Computed values

| Crystal | Space group | System | Functional | Remark | Highest zone-center phonon [cm-1] |
|---|---|---|---|---|---|
| C8H4Cl2N2 | C2/c | - | rVV10 | without LO-TO splitting | 3108 |
| C5H5N3O | P-1 | at 4 GPa | HSE06+D3(BJ) | without LO-TO splitting | 3622 |
| Rh3Co5 | Pmm2 | - | MACE-MPA-0 (machine-learned potential) | without LO-TO splitting | 264 |
| InB3N2As2 | Pmm2 | - | PET-MAD-S 1.6+D3(BJ) (machine-learned potential) | without LO-TO splitting | 1241 |
| WVS2Se2 | P-6m2 | - | rVV10 | without LO-TO splitting | 385 |
| CoCu6 | C2/m | - | MACE-MPA-0 (machine-learned potential) | without LO-TO splitting | 231 |
| Cs3SO4H | P-43m | - | SevenNet-l3i5 (machine-learned potential) | without LO-TO splitting | 1006 |
| SrCo2O3 | Cmmm | - | PET-OMat-S (machine-learned potential) | without LO-TO splitting | 608 |
| Nb2CrMn | Fm-3m | - | SevenNet-l3i5 (machine-learned potential) | without LO-TO splitting | 222 |
| Au2ZnGeS2Se2 | Fmm2 | - | SevenNet-l3i5 (machine-learned potential) | without LO-TO splitting | 282 |
| VFe2Al | Fm-3m | (001) biaxial strain, ε∥ = +1%, ε⊥ = 0 | r2SCAN meta-GGA | without LO-TO splitting | 386 |
| FrK2AgAu2As2 | C2/m | - | GGA-PBEsol | without LO-TO splitting | 230 |
| Eu4PdCuZn2 | P-6m2 | - | rVV10 | without LO-TO splitting | 204 |
| Ta3P4 | Immm | - | PET-OMat-S (machine-learned potential) | without LO-TO splitting | 424 |
| C8H2Cl4O4 | C2/m | - | SevenNet-0+D3(BJ) (machine-learned potential) | without LO-TO splitting | 2255 |
| SrMnSi | P4/nmm | - | SevenNet-0 (machine-learned potential) | without LO-TO splitting | 342 |